RhCl(PF3)2 adsorbed on Rh(111) precovered with 6.4 Cl per nm², 1.57 nm² cell
functional: rev-vdW-DF2
minimum Rh-Rh bond length between adsorbate and surface: 2.58 Å
nearest surface Rh distance from adsorbate Cl: 2.34 Å
d(Rh–Cl) in the adsorbate: 2.46 Å
longest rhodium-phosphorus bond length in the adsorbate: 2.21 Å
longest fluorine-phosphorus bond length in the adsorbate: 1.58 Å